EAM (force field) gives W3Mo4 (space group Fmm2) (-0.8% uniaxial strain along [001]) a strain energy per atom of 1.123 meV per atom and an applied uniaxial stress (σ > 0 for tension) of -2.844 GPa.
DFT-PBEsol gives CoPtNi2Si4 (space group Pm) (+2% uniaxial strain along [100], other dimensions held) (remark: doubtful) a strain energy per atom of 4.618 meV per atom.
DFT (r2SCAN) predicts that Hg<sub>3</sub>STe<sub>3</sub>Zn (space group R3m) ([11-20], [0001] shear strain component = +5.4%) has a strain energy per atom of 2.062 meV per atom and a shear stress of 0.527 GPa.
DFT (r2SCAN) gives KLiNb2S6 (space group R3) (+3% biaxial strain in the (10-10) plane, other dimensions held) a strain energy per atom of 7.460 meV per atom and a ⟨σ<sub>∥</sub>⟩ (tension positive) of 1.508 GPa.
SevenNet-0 (machine-learned potential) gives AlB<sub>2</sub>Mn<sub>2</sub> MAB phase (space group Cmmm) ((100) in-plane biaxial strain of +2.4%, no out-of-plane cell relaxation) a strain energy per atom of 12.53 meV per atom and a ⟨σ<sub>∥</sub>⟩ (tension positive) of 8.078 GPa.
DFT-PBEsol gives Cd<sub>3</sub>Hg<sub>2</sub>Se<sub>4</sub>Te (space group Imm2) (ε<sub>biax</sub> = +2% in the (100) plane) (remark: doubtful: it relaxed to a cell whose proportions differ from the given one's by over 8%) a strain energy per atom of 5.117 meV per atom and a ⟨σ<sub>∥</sub>⟩ (tension positive) of 1.466 GPa.
MACE-MPA-0 (machine-learned potential) predicts that CoGaMnTi (space group F-43m) ((001) in-plane biaxial strain of -2.4%, no out-of-plane cell relaxation) has a strain energy per atom of 16.04 meV per atom and a ⟨σ<sub>∥</sub>⟩ (tension positive) of -8.979 GPa.
PET-OMat-S (machine-learned potential) predicts that C14 Co<sub>2</sub>Ta (space group P6<sub>3</sub>/mmc) (ε<sub>biax</sub> = -1% in the (0001) plane) has a strain energy per atom of 3.409 meV per atom and a ⟨σ<sub>∥</sub>⟩ (tension positive) of -4.410 GPa.
rigid-ion Morse (force field) predicts that NiO (space group R-3m) (uniaxial ε_[1-100] = +1.5%, ε<sub>⊥</sub> = 0) has a strain energy per atom of 2.156 meV per atom and an applied uniaxial stress (σ > 0 for tension) of 4.952 GPa.
EAM (force field) predicts that 4H-Ag ([1-100], [11-20] shear strain component = +4.5%) has a strain energy per atom of 2.907 meV per atom and a shear stress of 1.214 GPa.
DFT (r2SCAN) predicts that RbKH2I4 (space group I422) (+3% uniaxial strain along [100], other dimensions held) has a strain energy per atom of 1.807 meV per atom and an applied uniaxial stress (σ > 0 for tension) of 0.562 GPa.
DFT-PBEsol gives Br<sub>2</sub>Cl<sub>4</sub>SeTl<sub>2</sub> (space group I4/mmm) (ε<sub>biax</sub> = +3% in the (001) plane) a strain energy per atom of 3.463 meV per atom and a ⟨σ<sub>∥</sub>⟩ (tension positive) of 0.661 GPa.
vdW-DF2 predicts that 2H-MoTe<sub>2</sub> ([1-100], [0001] shear strain component = +2.25%) has a strain energy per atom of 0.305 meV per atom and a shear stress of 0.127 GPa.
DFT (r2SCAN) gives tetragonal LaO<sub>4</sub>V (uniaxial strain ε = -2% along [100]) a strain energy per atom of 3.805 meV per atom and an applied uniaxial stress (σ > 0 for tension) of -3.870 GPa.
PET-OMat-S+D3(BJ) (machine-learned potential) gives Ba2ZnS3 (space group Pnma) (-0.8% biaxial strain in the (001) plane) a strain energy per atom of 0.883 meV per atom and a ⟨σ<sub>∥</sub>⟩ (tension positive) of -0.676 GPa.
PET-OMat-S (machine-learned potential) predicts that Ca5B3O9F (space group Cm) (+6.75% shear strain between [100] and [010]) has a strain energy per atom of 7.095 meV per atom and a shear stress of 2.584 GPa.